formula; space group; case; method; remark; result
AlCo₂Ir; P4/mmm, tetragonal; -; MS-PBEl; doubtful: it includes the strain energy of another functional's geometry; E_f -0.18 eV/atom
(112̄0) IrLiMnO₆ surface; P312, trigonal; d_slab = 5.0 Å; r2SCAN meta-GGA; -; E_vac − E_CBM 6.20 eV